Calculated properties

- RuAl(110) with 1.0 F per nm² on the terrace, etch step *RuF + *F → RuF2(g) (the Ru is an adatom, and takes F from the terrace), 1.00 nm² cell: transition-state theory on r2SCAN+rVV10 (remark: not checked against measurements; r2SCAN+rVV10's magnetism here may be an artefact; the products lie above the transition state) log10 of the rate constant of crossing the barrier in s⁻¹ (25 °C) -5.4, log10 of the rate constant of crossing the barrier in s⁻¹ (250 °C) 2.2, log10 of the rate constant of crossing the barrier in s⁻¹ (600 °C) 6.2
- a-In–Ga–Zn–O with cation ratio In:Ga:Zn = 2:1:2, In atom (bonded to 5 O at 2.07 to 2.23 Å) (the higher in coupling of 2 such), defect-free, quenched sample 5: r2SCAN with semicore states (remark: such values missed their lab check, which had only other elements; a learned potential made the glass) quadrupole coupling C_Q of ¹¹⁵In 294 MHz
- polar orthorhombic (Pca21) HfO2 with Ag on 6.25% of the cation sites and compensating vacancies on 4.69% of the O sites, stress-free, one quasi-random Hf30Ag2O61 cell, single domain, axis 1 the long one and 3 along the polarization as counted from fluorite: r2SCAN+rVV10 (remark: not checked against measurements) elastic constant C44 70 GPa, elastic constant C55 67 GPa, elastic constant C66 93 GPa
- an extra Rh atom in amorphous Si4O5N2, charge +3, Fermi level at mid-gap, mean over cells' lowest sites: HSE06 on r2SCAN geometries (remark: not checked against measurements; a learned potential made the glass) solution energy (against a free Rh atom) 3.62 eV
- gaseous Sn(SiH3), name: (silyl)tin: G0W0@ωB97X-D3(BJ)//ωB97X-D3(BJ) (remark: not checked against measurements) binding energy of occupied level 7 (counted from the highest, with levels of like energy grouped) 17.6 eV
- N dangling bond (backed by three Si) near the interface of Si3N4 on Si(111), 5.2 Å into the amorphous Si3N4 from interface 1, total charge 0, reaction: N-H → bare N + H on a nearby anion: r²SCAN (remark: one path at one site in one model; not checked against measurements) forward barrier 0.76 eV, reverse barrier 0.49 eV, reaction energy (final less initial state) 0.27 eV
- magnesia (Fm-3m, cubic), point defect B_O, neutral, 3 unpaired electrons, 1e20 defects/cm³, 300 K, relaxation-time approximation: r2SCAN + T-matrix and Boltzmann transport (remark: this method missed its lab check; leaves out scattering by the defect's spin or reorientation) phonon frequency (below which 50% of the heat is carried) 5.9 THz, phonon mean free path (below which 50% of the heat is carried) 39 nm
- θ-aluminium oxide, Hf_Al-Hf_Al pair, charge +1, spin 1/2, on the Al site with 6 O at a mean 1.93 Å and the Al site with 6 O at a mean 1.93 Å, about Cs symmetry, nucleus: Hf with 6 O at 2.02 to 2.15 Å, part of the defect and with the most spin, mean of 2 alike: r2SCAN on HSE06 geometries net spin on the atom (in its Voronoi cell) 0.343 electrons